{"formula": "MnNi2Cu", "sg": "I-4m2, #119", "xc": "r²SCAN", "ħω_p [eV]": 3.77, "√⟨v_F²⟩ [×10⁵ m/s]": 2.70, "resistivity–mean free path product (ρλ) [×10⁻¹⁶ Ω m²]": 11.9, "minimum plasma frequency [eV]": 2.97, "ωp,max [eV]": 4.11, "ρλ product along the best axis [×10⁻¹⁶ Ω m²]": 10.7}
{"formula": "C19H15FO2", "sg": "P-1", "xc": "HSE", "theoretical bandgap energy [eV]": 3.56}
{"formula": "La12Co6Bi", "sg": "Im-3, #204", "xc": "r²SCAN", "atomic volume [Å^3/atom]": 28.2}
{"formula": "Zr2ON2", "sg": "P1", "xc": "r²SCAN shifted to the HSE06 gap", "refractive index for 589 nm light polarised at an angle of 49° to the a-axis": 2.67, "refractive index at 589 nm nearly normal to the bc plane": 2.71, "refractive index for 589 nm light polarised at an angle of 33° to the b-axis": 2.72}
{"formula": "Ca2RhO4", "sg": "I4_1/acd, #142", "xc": "r²SCAN", "principal EFG component Vzz at the Ca site [×10²¹ V/m²]": -4.82, "calcium electric field gradient (EFG) asymmetry parameter": 0.68, "Ca NQCC (absolute value) [MHz]": 4.76, "highest Ca NQR frequency [MHz]": 0.969, "principal EFG component Vzz at the Rh site [×10²¹ V/m²]": 6.87, "rhodium electric field gradient (EFG) asymmetry parameter": 0.00}
{"formula": "Rb5US5", "sg": "C2/m, #12", "xc": "r²SCAN+rVV10", "E above hull [meV/atom]": 59, "cohesive energy [eV/atom]": 3.76, "density [g/cc]": 3.71, "ΔEf with SOC [eV/atom]": -1.449}
{"formula": "Sc8GeP3Se4", "sg": "R-3m", "xc": "r²SCAN", "CIELAB lightness L*": 64, "CIELAB a* (+ red, − green)": 2, "b* value": 2, "CIELAB chroma C*": 3}
{"formula": "SrCa2HgF8", "sg": "Pmmm", "xc": "r²SCAN", "Ca NQCC (absolute value) [MHz]": 0.452, "highest Ca NQR frequency [MHz]": 0.096}
{"formula": "Sr2Au3Al6", "sg": "P-62m, #189", "xc": "r²SCAN", "Im ε_inter at ħω = 3 eV": 12, "Im ε_inter at ħω = 5 eV": 4.4}
{"formula": "SrZrO3 (strontium zirconium oxide)", "sg": "Cmcm, #63", "xc": "r²SCAN", "number of 4d electrons per zirconium atom in filled states": 1.8, "occupied Zr 4d band centre relative to the VBM [eV]": -2.67, "number of 2p electrons per oxygen atom in filled states": 5.1, "occupied O 2p band centre relative to the VBM [eV]": -1.59}
{"formula": "AuPSe4", "sg": "P-1", "xc": "r²SCAN+rVV10", "45 component of the elastic stiffness tensor in Voigt notation [GPa]": -12.1, "46 component of the elastic stiffness tensor in Voigt notation [GPa]": -9.1, "56 component of the elastic stiffness tensor in Voigt notation [GPa]": 10.6}
{"formula": "Y5Sb4S", "sg": "I4/m", "xc": "r²SCAN+rVV10", "Im ε_inter at ħω = 3 eV": 9.9, "Im ε_inter at ħω = 5 eV": 9.8}
{"formula": "C20H36N4O4P2S4", "sg": "P-1, #2", "xc": "r²SCAN+rVV10", "electron density-of-states effective mass [m₀]": 2.4, "conduction band effective density of states Nc at 300 K [cm^-3]": 9.4e+19, "energy offset of the second conduction band from the first [eV]": 0.83, "effective hole mass [m₀]": 5.6, "density of states effective mass of holes [m₀]": 5.1, "effective DOS Nv (T = 300 K) [cm^-3]": 2.9e+20}
{"formula": "PrRhGe", "sg": "Pnma, #62", "xc": "r²SCAN", "Im ε_inter at ħω = 3 eV": 10, "Im ε_inter at ħω = 5 eV": 9.3}
{"formula": "Na2ZnPo2", "sg": "Ibam, #72", "xc": "r²SCAN shifted to the HSE06 gap with spin–orbit coupling", "zero-frequency electronic refractive index": 2.87, "high-frequency dielectric constant ε∞": 8.22, "n at 589 nm": 3.29, "long-wavelength birefringence": 0.171, "birefringence value (Δn) at λ = 589 nm": 0.384, "direct-transition absorption onset at α = 1 × 10⁴ cm⁻¹ [eV]": 1.05}
{"formula": "rhombohedral cobalt zirconium hexafluoride", "sg": "R-3, #148", "xc": "r²SCAN+U", "15 component of the elastic stiffness tensor in Voigt notation [GPa]": 0.6}
{"formula": "Y2PtAs2", "sg": "P6_3mc, #186", "xc": "HSE", "theoretical bandgap energy [eV]": 0.00}
{"formula": "Co2P", "sg": "Fm-3m", "xc": "r²SCAN", "formation energy from the elements [eV/atom]": -0.46, "experiment": "Co2P (Pnma): formation enthalpy = -45 kcal/mol (298 K)"}
{"formula": "K3HPo", "sg": "Pm-3m, #221", "xc": "r²SCAN+rVV10", "atomic volume [Å^3/atom]": 31.1}
{"formula": "Y3Rh2AuZn3", "sg": "P-62m, #189", "xc": "r²SCAN", "average Bader volume of Y [Å³]": 15.2, "average Bader volume of Rh [Å³]": 25.8, "average Bader volume of Au [Å³]": 25.5, "average Bader volume of Zn [Å³]": 17.1}
{"formula": "MoMn3Pt12", "sg": "P4/mmm, #123", "xc": "r²SCAN", "average net Bader charge per Mo atom [e]": 1.29, "average net Bader charge per Mn atom [e]": 1.12, "average net Bader charge per Pt atom [e]": -0.39}
{"formula": "TlBiSnS3", "sg": "P2_1/m, #11", "xc": "r²SCAN+rVV10", "density of states effective mass of holes [m₀]": 0.63, "effective DOS Nv (T = 300 K) [cm^-3]": 1.3e+19, "splitting of the top two valence bands [eV]": 0.22}
{"formula": "NaYbSiO4", "sg": "Pnma", "xc": "r²SCAN", "local magnetic moment on Yb [μB]": 0.95}
{"formula": "C4H4CdN6S4", "sg": "C2/c", "xc": "r²SCAN+rVV10 shifted to the HSE06 gap", "zero-frequency electronic refractive index": 2.00, "high-frequency dielectric constant ε∞": 4.01, "n at 589 nm": 2.08, "long-wavelength birefringence": 0.479, "birefringence value (Δn) at λ = 589 nm": 0.561, "Abbe number": 17}
{"formula": "BaAuGaGe2", "sg": "I-4m2, #119", "xc": "r²SCAN", "absorption cross section per unit volume of a small sphere in water from 400 to 700 nm [μm²/μm³]": 14, "absorption cross section per unit volume of a small sphere in water from 700 to 1350 nm [μm²/μm³]": 5.7}
{"formula": "RbLaTiSe4", "sg": "P21/m", "xc": "r²SCAN+rVV10", "formation energy from the elements [eV/atom]": -1.74}
{"formula": "Ho5Tc2O12", "sg": "C2/m, #12", "xc": "r²SCAN", "remark": "4f levels left out", "E above hull [meV/atom]": 0.0, "density [g/cc]": 8.27, "net magnetic moment excluding 4f moments [μB per formula unit]": 0.00}
{"formula": "Y4SnPS2", "sg": "P2/m", "xc": "r²SCAN", "average net Bader charge per Y atom [e]": 1.77, "average net Bader charge per Sn atom [e]": -1.90, "average net Bader charge per P atom [e]": -1.99, "average net Bader charge per S atom [e]": -1.59}
{"formula": "Pr2NpO6", "sg": "Pnnm, #58", "xc": "r²SCAN", "remark": "4f levels left out", "theoretical minimum direct band gap [eV]": 2.06, "theoretical band gap in the presence of spin-orbit coupling [eV]": 1.83}
{"formula": "YIrAsO", "sg": "P4/nmm, #129", "xc": "r²SCAN", "CIELAB lightness L*": 66, "CIELAB a* (+ red, − green)": -5, "b* value": -4, "CIELAB chroma C*": 7}
{"formula": "(H3O)Cr(H5O2)F5·2H2O", "sg": "Pc, #7", "xc": "HSE", "theoretical minimum direct band gap [eV]": 5.50}
{"formula": "BiPdCl6", "sg": "C2/m, #12", "xc": "HSE", "largest unsigned sphere-projected magnetic moment among palladium sites [μB]": 0.51}